amorphous-phase InGaZnO$_{4}$, O atom (neighbours Ga at 1.84 Å (which has 4 O), Ga at 1.93 Å (4 O), Zn at 2.11 Å (5 O), In at 2.39 Å (4 O); 2.43 Å from the defect) at an O vacancy holding one H (charge +1; as H on metal; the missing O was bonded to 3 In and 1 Ga; nearest metals In at 1.9 Å, In at 2.1 Å, Ga at 2.4 Å, In at 2.4 Å and Ga at 3.3 Å) by r²SCAN ΔSCF (remark: not checked against measurements; a learned potential made the glass; includes a lasting rearrangement of the glass; without the cell's charged background, about 0.2 eV higher per unit of positive charge) → O 1s BE shift vs. mean O BE of the defect-free film 0.52 eV